Computed values

Crystal	Symmetry	Case	measured	Functional	Remark	Result
CsMn4As3	P4/mmm, tetragonal	-	-	r²SCAN	-	largest site-resolved magnetic moment 3.99 Bohr magnetons; magnetization 0.00 T; min(E_non-FM) − EFM -386 meV per magnetic atom
Ni5Fe4S8	F-43m, cubic	-	-	r²SCAN	-	largest site-resolved magnetic moment 3.00 Bohr magnetons; magnetization 0.04 T; spin polarization ratio at the Fermi energy (absolute value) 20 %
Li2BeP4O12	I-4	-	-	HSE06	-	average volume per atom 11.7 Å³ per atom
ZnRh2O4	Fd-3m	-	-	r²SCAN	-	volumetric mass density 7.20 g/cm^3; energy above the lowest-energy combination of other phases -39 meV per atom; cohesive energy per atom 4.53 eV/atom
Na2LiGe	F-43m, cubic	-	-	r²SCAN	-	computed band gap Eg 0.00 eV
K3BP2	C2/c, monoclinic	-	K3BP2 (monoclinic): density 1.802 g/cm³ (single crystal, X-ray density)	r²SCAN	-	volumetric mass density 1.82 g/cm^3; energy above the lowest-energy combination of other phases -103 meV per atom; cohesive energy per atom 3.14 eV/atom
BaMgZnN2	P-3m1, trigonal	-	-	r²SCAN	-	volumetric mass density 5.60 g/cm^3; energy above the lowest-energy combination of other phases 120 meV per atom; cohesive energy per atom 3.51 eV/atom
chalcopyrite Ga2AsP	-	-	-	r2SCANh	-	magnetic moment per atom 0.00 μ_B/atom
NaCrH4	P21/c	-	-	r²SCAN	-	volumetric mass density 2.28 g/cm^3; energy above the lowest-energy combination of other phases 42 meV per atom; cohesive energy per atom 2.42 eV/atom
BaBe4O5	Cmcm, orthorhombic	-	-	r²SCAN	-	volumetric mass density 4.51 g/cm^3; energy above the lowest-energy combination of other phases 126 meV per atom; cohesive energy per atom 5.97 eV/atom
Sb2O2S	Cc, monoclinic	-	-	HSE06	-	computed band gap Eg 3.18 eV
ZrMnSn	P-62m, hexagonal	-	-	r²SCAN	-	heat of formation -0.43 eV/atom
Li3Zr6Cl11	P-3m1	-	-	r²SCAN	-	bulk elastic modulus 48 GPa
SmErCl6	P-6, hexagonal	-	-	HSE06	4f levels left out	computed minimum vertical gap between the valence and conduction bands 5.32 eV
CaPt2Pb	P63/mmc, hexagonal	-	-	r2SCAN+rVV10	-	heat of formation -0.61 eV/atom
CsCu2AsO4	I4/mcm, tetragonal	-	-	r²SCAN	-	magnetic moment per atom 0.00 μ_B/atom
MgCdSiS4	I-4	-	-	r²SCAN	-	computed band gap Eg 3.33 eV
Sr7Mn2O11	I4/mmm	-	-	r²SCAN	-	volumetric mass density 5.26 g/cm^3; energy above the lowest-energy combination of other phases 28 meV per atom; cohesive energy per atom 5.32 eV/atom
full-Heusler CsK2Sb	-	-	-	PBE	-	magnetic moment per atom 0.00 μ_B/atom
Y2CoGa8	P4/mmm, tetragonal	-	-	r²SCAN	-	average volume per atom 17.7 Å³ per atom
EuYBi	I4/mmm, tetragonal	-	-	r2SCAN+rVV10	-	largest site-resolved magnetic moment 7.00 Bohr magnetons; magnetization 0.96 T; spin polarization ratio at the Fermi energy (absolute value) 63 %; min(E_non-FM) − EFM 59 meV per magnetic atom
TiSiSe3	R-3, rhombohedral	-	-	HSE06+D3	-	magnetic moment per atom 0.00 μ_B/atom
spinel Hf3N4	-	-	-	PBE	-	magnetic moment per atom 0.00 μ_B/atom
NaTaWS4	P2/m, monoclinic	non-spin-polarized	-	r²SCAN	-	average volume per atom 18.4 Å³ per atom